a-InGaZnO₄ at a low density of 5.24 g/cm³, Ga atom (bonded to 4 O; 3.84 Å from the defect) at interstitial H (charge -1; as a hydroxyl; nearest metals Zn at 2.5 Å, In at 2.7 Å, In at 2.7 Å, Zn at 3.1 Å and In at 3.3 Å) by LAK on r2SCAN geometries (remark: such values missed their lab check; a learned potential made the glass; it may ionize in a larger cell; metals trap two of the electrons, and in HSE06 such forms are almost never as stable as charge +1; includes a lasting rearrangement of the glass) → NQCC C_Q for Ga-71 15.4 MHz
amorphous Si₃N₄ surface with 4.3 NH₂ nm⁻² and 4.3 NH nm⁻², reaction N-H* + MoO2Cl2 → N-MoO2Cl* + HCl at a full inhibitor layer of butyltrihydroxysilane (bound by Si(nBu)(OH)3 + NH2* → SiC4H11O3* + NH3; 3.4 per nm²), 1.16 nm² slab cell, gas phase at 10 Pa by transition-state theory on ωB97M-V//r2SCAN+rVV10 (remark: not checked against measurements; an unconfirmed saddle; its edge-sharing tetrahedra may be unusually reactive; one patch of a glass that a learned potential made; the slab has a lower form; with estimated vibrations) → log k (base 10, k in s⁻¹) for the surface reaction from the adsorbed state at 400 °C -4.0
amorphous SiO₂ surface with an OH density of 4.1 nm⁻², reaction O-H* + Hf(MeCp)2Me(OMe) → O-Hf(MeCp)2Me* + MeOH (Hf(MeCp)2Me(OMe) = methoxo(methyl)bis(methylcyclopentadienyl)hafnium) at a full inhibitor layer of acetic acid (bound by AcOH + OH* → C2H3O2* + H2O; 3.4 per nm²), less one molecule per cell,, 1.45 nm² slab cell, gas phase at 10 Pa by transition-state theory on ωB97M-V//r2SCAN+rVV10 (remark: not checked against measurements; one patch of a glass that a learned potential made; the slab has a lower form; with estimated vibrations) → log10(net TOF / s⁻¹) at 150 °C, without competing reactions -2.3, log10(net TOF / s⁻¹) at 250 °C, without competing reactions -2.6, log10(net TOF / s⁻¹) at 350 °C, without competing reactions -2.8
Si(111)–SiO₂ interface, Si dangling bond (backed by three O) (charge 0; spin moment 1 μB; 4.8 Å into the amorphous SiO2 from the interface; nearest its centre are Si at 0.0 Å, O at 1.6 Å and O at 1.6 Å) in a stack by PBEsol on HSE06 geometries (remark: atoms' shifts narrowly missed their lab check; one small model of the interface) → mean defect-induced chemical shift of the oxygen 1s binding energy (initial state, 2 atoms at 3.7 Å from the defect centre) 0.00 eV, mean defect-induced chemical shift of the oxygen 1s binding energy (initial state, 3 atoms at 3.8 Å from the defect centre) 0.00 eV, defect-induced initial-state Si 2p core-level shift for one atom 3.8 Å from the defect center 0.00 eV, defect-induced initial-state O 1s core-level shift for one atom 3.9 Å from the defect center 0.01 eV
amorphous oxide with a metal composition of In:Ga:Zn = 1:3:2, Ga atom (bonded to 4 O; 3.98 Å from the defect) at interstitial H (charge -1; as H on metal; nearest metals Zn at 1.7 Å, Zn at 1.7 Å, Ga at 2.8 Å, Ga at 3.0 Å and Ga at 3.4 Å) by LAK on r2SCAN geometries (remark: such values missed their lab check; a learned potential made the glass; usually not the lowest form at this charge) → NQCC C_Q for Ga-71 17.9 MHz
gaseous SiBr, name: bromosilylidyne radical by ωB97M-V//ωB97X-D3(BJ) (remark: not checked against measurements) → IP_vert 7.23 eV, VEA 1.06 eV, electron affinity (adiabatic) 1.24 eV, vertical detachment energy (VDE) of the anion 1.39 eV
TiSi (space group Pnma), (111) surface, outer planes as cut: Si/Ti/Ti/Si at depths of 0.0/0.3/0.5/0.8 Å, axes: 6.5 × 3.6 × 5.0 Å by r2SCAN+rVV10//rev-vdW-DF2 (remark: not checked against measurements) → γ_surf 2.56 J m-2
columbium (space group No. 229), substitutional rhenium impurity by r2SCAN meta-GGA → relaxation volume in a 216-site supercell -4.5 Å³, nearest defect atom–Nb distance 2.80 Å, QTAIM charge of the Re defect atom -1.57 e
(100)-oriented 180° domain boundary in polar orthorhombic ZrO₂, space group Pca2_1, -1.5% a-axis and 0% b-axis strain transverse to the polar axis, tetragonal pattern maintained, polar layers half a cell out of registry by r2SCAN+rVV10 (remark: not checked against measurements) → computed E_g (of a single domain, on the supercell's k-mesh) 4.42 eV, computed E_g (with the walls, on the supercell's k-mesh) 4.40 eV, VBM shift relative to a single domain 0.01 eV, change in conduction band minimum from the single-domain value -0.01 eV
amorphous SiBCN with 8% H (modelled as Si28B24N54C8H10), reaction B-N + HF → B-F + H-N of one molecule with one B-N bond, at one 1.45 Å bond picked for a low transition state and for a low product, with the attacked B bonded to 3 N, and the leaving N to 1 H and 2 B at angles of 104° and 118° to the bond by r2SCAN+rVV10 (remark: the glass is a bond-switching model; this glass's gap and easiest reactions may be those of defects) → ZPE correction to the energy of the reactant complex (relative to the isolated molecule and pristine glass) 0.07 eV
beta-gallium sesquioxide, gallium vacancy, charge 0, spin 1/2, on the Ga site with 4 O at a mean 1.84 Å, about C1 symmetry, nucleus: Ga with 5 O at 1.87 to 2.08 Å, part of the defect, 3.19 Å from the atom with the most spin by r2SCAN on HSE06 geometries (remark: this charge is never the stable one) → ⁶⁹Ga quadrupole coupling constant -26.2 MHz, atomic spin population (Voronoi partitioning) -0.001 electrons
Ru(PF₃)* on P-precovered Ru(0001), 5.9 P nm⁻², A = 1.02 nm² by rev-vdW-DF2 (remark: this method missed its lab check on clean surfaces; the surface itself rearranges; a bond is so stretched that an adsorbate may be little more than its pieces; a ligand is bound by another atom than usual) → adsorption energy penalty vs. the clean surface (positive = weaker binding) -0.83 eV
SiHN(C(CH₃)(NCH(CH₃)₂))(CH(CH₃)₂)* → SiN(C(CH₃)(NCH(CH₃)₂))(CH(CH₃)₂)* + H* on the Co/Si-terminated CoSi(100) surface by RPBE//rev-vdW-DF2 (remark: not checked against measurements) → energy change of the surface reaction, each species adsorbed on its own -0.14 eV
supported W_5 cluster on a single layer of WS₂, lowest-energy 3D or upright configuration by r2SCAN+rVV10 → smallest W-W separation within the cluster 2.34 Å, minimum distance to surface S atoms 2.39 Å, net Bader charge of the cluster 1.39 e, total Hirshfeld spin moment of the cluster 1.5 μ_B, E_adh (vs. isolated cluster at its as-adsorbed geometry, positive if bound) 4.15 eV
otherwise H-terminated Si(001)-2×1, band of the scissor of BH2 bonded to Ge and Si (one mode per cell) at the reacting site after the step B2H6(g) → BH3* + BH3(g) (at the two atoms of one dimer (bare Si and bare Ge)), simulation cell of 2.4 nm² by r2SCAN+rVV10 (remark: not checked against measurements; this method's intensities are noisy on Si and Ge, and weak ones by twofold or more; the product may have lower forms) → infrared intensity per cell for polarization perpendicular to the surface 19 km/mol
gas-phase bond cleavage in TaCl₃⁻ yielding TaCl₂ + Cl⁻ by ωB97M-V//ωB97X-D3(BJ) (remark: not checked against measurements; a ground state's spin is unsure) → E_diss at 0 K 2.65 eV